[PBEsol] In2AlP2Sb (Imm2): lowest zone-center optical phonon frequency (negative if imaginary) = 49.93 1/cm
[MACE-MPA-0 (machine-learned potential)] monoclinic CoMnGe2 (C2/m): lowest zone-center optical phonon frequency (negative if imaginary) = 76.52 1/cm
[MACE-MPA-0 (machine-learned potential)] W2Ag (Fmmm): lowest zone-center optical phonon frequency (negative if imaginary) = 33.80 1/cm
[PET-OMat-S (machine-learned potential)] rhombohedral TaScC2 (R-3m): lowest zone-center optical phonon frequency (negative if imaginary) = 167.9 1/cm
[PET-OMat-S (machine-learned potential)] orthorhombic Ni2FeMn (Pmmm): lowest zone-center optical phonon frequency (negative if imaginary) = 144.6 1/cm
[PBEsol] CoAg2Sn2 (P-6m2): lowest zone-center optical phonon frequency (negative if imaginary) = 81.61 1/cm
[SevenNet-0 (machine-learned potential)] monoclinic NbYO4 (P2_1): lowest zone-center optical phonon frequency (negative if imaginary) = 75.35 1/cm
[PBE+D3(BJ)] monoclinic SnZrS2Se2 (P2/m): lowest zone-center optical phonon frequency (negative if imaginary) = 32.28 1/cm
[SevenNet-l3i5 (machine-learned potential)] orthorhombic CdCu2La2 (Cmmm): lowest zone-center optical phonon frequency (negative if imaginary) = 53.93 1/cm
[bond-order (force field)] rhombohedral ordered Cd0.8Zn0.2Te (R3m): lowest zone-center optical phonon frequency (negative if imaginary) = 27.84 1/cm
[PET-OMAD-S+D3(BJ) (machine-learned potential)] Cd3ZnSe4 (Cm): lowest zone-center optical phonon frequency (negative if imaginary) = 30.08 1/cm
[PBEsol] rhombohedral ordered YSc0.5Al0.5N2 (R3m): lowest zone-center optical phonon frequency (negative if imaginary) = 117.0 1/cm
[MACE-MPA-0 (machine-learned potential)] orthorhombic WGeSi (Ibam): lowest zone-center optical phonon frequency (negative if imaginary) = 113.5 1/cm
[PBEsol] orthorhombic Fe3Mn (Cmmm): lowest zone-center optical phonon frequency (negative if imaginary) = 106.5 1/cm
[PBEsol] Ta2MoSi6 (C222): lowest zone-center optical phonon frequency (negative if imaginary) = 127.8 1/cm
[PBE] monoclinic BaSeS (Cc): lowest zone-center optical phonon frequency (negative if imaginary) = 51.72 1/cm
[PBEsol] rhombohedral ZnSiSb2 (R3m): lowest zone-center optical phonon frequency (negative if imaginary) = 42.50 1/cm
[PBE+D3(BJ)] monoclinic ordered Sn0.5Ge0.5S2 (P2/m): lowest zone-center optical phonon frequency (negative if imaginary) = 83.30 1/cm
[PBE] monoclinic In4NPAs2 (Cm): lowest zone-center optical phonon frequency (negative if imaginary) = 40.44 1/cm
[PET-OMat-S (machine-learned potential)] monoclinic ordered PtSSe0.5Te0.5 (Cm) (remark: doubtful: it relaxed to a cell whose proportions differ from the given one's by over 8%): lowest zone-center optical phonon frequency (negative if imaginary) = 85.66 1/cm
[SevenNet-l3i5 (machine-learned potential)] orthorhombic ordered CoP0.5As0.5 (Pmn2_1): lowest zone-center optical phonon frequency (negative if imaginary) = 124.1 1/cm
[SevenNet-0 (machine-learned potential)] monoclinic TiSc2SiO7 (Cm): lowest zone-center optical phonon frequency (negative if imaginary) = 127.1 1/cm
[PBE+D3(BJ)] BiSbSeTe2 (P2/m): lowest zone-center optical phonon frequency (negative if imaginary) = 43.56 1/cm
[SevenNet-0 (machine-learned potential)] rhombohedral ordered ZnSe0.2Te0.8 (R3m): lowest zone-center optical phonon frequency (negative if imaginary) = 27.75 1/cm